Calculated properties

Compound  Space group  Functional  Electron effective mass [m_e]
PaKTeO6  P-31c, no. 163  r2SCAN  36.00
NdCsS4  P4/nbm, no. 125  r²SCAN+rVV10  0.59
Ce3LiNa2S6  C2/m, no. 12  r2SCAN  3.10
NaMg2(SO3)2(OH)·H2O  P-1, no. 2  r²SCAN+rVV10  3.10
FeBiO4  I4_1md, no. 109  r²SCAN+U  0.24
In3NaK2Cl6  C2/m, no. 12  r²SCAN+rVV10  0.94
BaSn2S4  Pnma  r²SCAN+rVV10  0.85
HfPdBa2O6  Fm-3m, no. 225  r2SCAN  0.48
VNiAg2S4  P-42m, no. 111  r2SCAN  6.60
Na2Si2O5  P2_1/c, no. 14  r2SCAN  0.51
PuAgBaS3  Cmcm, no. 63  r²SCAN+rVV10  5.70
Ni2FrSe3  R-3m, no. 166  r²SCAN+rVV10  0.42
C16H20Cl2FeMnN6O2  P-1, no. 2  r²SCAN+rVV10  2.10
SiBr2F10  P2_1/c, no. 14  r²SCAN+rVV10  2.60
AcCe2K3Se6  C2/m, no. 12  r²SCAN+rVV10  25.00
NbFeRbS3  P2_1/m, no. 11  r2SCAN  0.98